Computed values

Calculations on S replacing Br (next to 3 Pb) in trigonal Pb$_{2}$SnBr$_{2}$I$_{4}$ (P3m1) (substitution level 1/8) with PBE+D3 yield a total magnetic moment per cell of 0.950 Bohr magnetons and a maximum site-projected spin moment of 0.378 Bohr magnetons. With DFT-PBEsol, we obtain for Ge replacing P in chalcopyrite-type NaPN$_{2}$ (substitution level 1/8) a total magnetic moment per cell of 0.927 Bohr magnetons and a maximum site-projected spin moment of 0.057 Bohr magnetons. Calculations on Cd replacing Ga in tetragonal indium gallium aluminum nitride In$_{2}$GaAlN$_{4}$ (I$\bar{4}$) (substitution level 1/4) with DFT-r2SCAN (remark: doubtful) yield a total magnetic moment per cell of 0.335 Bohr magnetons and a maximum site-projected spin moment of 0.068 Bohr magnetons. Calculations on a neutral Cd vacancy in cubic CdF$_{2}$ (supercell of 24 atoms) with WC yield a total magnetic moment per cell of 1.995 Bohr magnetons and a maximum site-projected spin moment of 0.155 Bohr magnetons. With DFT-r2SCAN, we obtain for a neutral Cd vacancy in rhombohedral CdZn$_{3}$SSe$_{3}$ (R3m) (supercell of 32 atoms) (remark: doubtful: the moment doesn't fit the electron count, so bands are partly filled on this k-mesh) a total magnetic moment per cell of 0.889 Bohr magnetons and a maximum site-projected spin moment of 0.117 Bohr magnetons. Calculations on C replacing N (next to 4 Ga) in hexagonal indium gallium nitride InGa$_{2}$N$_{3}$ (P6$_{3}$mc) (5.56% C doping) with DFT-HSE06 (remark: doubtful) yield a total magnetic moment per cell of 0.000 Bohr magnetons and a maximum site-projected spin moment of 0.000 Bohr magnetons. Calculations on Cl replacing S in orthorhombic lithium sulfide Li$_{2}$S (Immm) (+3.6% (110) epitaxial strain, dopant fraction 1/16) with DFT-PBEsol (remark: doubtful) yield a total magnetic moment per cell of 0.051 Bohr magnetons and a maximum site-projected spin moment of 0.000 Bohr magnetons. Calculations on trigonal Ga$_{12}$SbTe$_{8}$Se$_{3}$ (P3) (large pair separation) with r2SCAN+D4 (remark: doubtful) yield a total magnetic moment per cell of 0.250 Bohr magnetons and a maximum site-projected spin moment of 0.025 Bohr magnetons.